Calculated properties

At the r2SCAN level, SrGeN$_{2}$ (I$\bar{4}$2d, #122) shows a static k value of 14.4. At the LAK level, NiCu$_{2}$SiO$_{4}$ (P2/m, #10) (uniaxial strain ∥ [001]: -0.8%) shows a maximum local spin moment of 1.648 Bohr magnetons.